Ta2NbRu in Fm-3m by r2SCAN => E_surf for the lowest-energy termination of the most easily formed face 2.58 J/m^2
CaZrPd2 in P4/mmm by r2SCAN => E_surf for the lowest-energy termination of the most easily formed face 0.84 J/m^2, work function of the most stable termination of the lowest-energy surface 3.38 eV
Ti8ON7 in Fm-3m by r2SCAN => E_surf for the lowest-energy termination of the most easily formed face 1.36 J/m^2, work function of the most stable termination of the lowest-energy surface 2.52 eV
CaPtGe2 in Immm by r2SCAN => E_surf for the lowest-energy termination of the most easily formed face 0.92 J/m^2
MnRuSn4 in I422 by r2SCAN => E_surf for the lowest-energy termination of the most easily formed face 0.61 J/m^2, work function of the most stable termination of the lowest-energy surface 4.48 eV
Zr2CN in R-3m by r2SCAN => E_surf for the lowest-energy termination of the most easily formed face 1.63 J/m^2, work function of the most stable termination of the lowest-energy surface 2.75 eV
Sc3TaN4 in P6_3/mmc by r2SCAN => E_surf for the lowest-energy termination of the most easily formed face 2.03 J/m^2, work function of the most stable termination of the lowest-energy surface 2.92 eV
Ta3SiTe6 in Pnma by r2SCAN+rVV10 => E_surf for the lowest-energy termination of the most easily formed face 0.19 J/m^2, work function of the most stable termination of the lowest-energy surface 4.81 eV
Sc2S in P4/nmm by r2SCAN => E_surf for the lowest-energy termination of the most easily formed face 0.57 J/m^2
ordered W0.75Mo0.25 in Fm-3m by r2SCAN+rVV10 => E_surf for the lowest-energy termination of the most easily formed face 3.45 J/m^2, work function of the most stable termination of the lowest-energy surface 4.67 eV
ZrNiBC in P4/nmm by r2SCAN => E_surf for the lowest-energy termination of the most easily formed face 1.90 J/m^2, work function of the most stable termination of the lowest-energy surface 4.13 eV
CrB-type SrSi in Cmcm by r2SCAN+rVV10 => E_surf for the lowest-energy termination of the most easily formed face 0.55 J/m^2, work function of the most stable termination of the lowest-energy surface 1.83 eV
PtTe5 in P2/m by r2SCAN+rVV10 => E_surf for the lowest-energy termination of the most easily formed face 0.25 J/m^2, work function of the most stable termination of the lowest-energy surface 4.47 eV
HfTiAl in P6_3/mmc by r2SCAN => E_surf for the lowest-energy termination of the most easily formed face 2.00 J/m^2, work function of the most stable termination of the lowest-energy surface 4.24 eV
Th3Sn in Pm-3m by r2SCAN => E_surf for the lowest-energy termination of the most easily formed face 1.05 J/m^2, work function of the most stable termination of the lowest-energy surface 3.53 eV
Gd4Mg3Rh2 in P2/m by r2SCAN => E_surf for the lowest-energy termination of the most easily formed face 0.81 J/m^2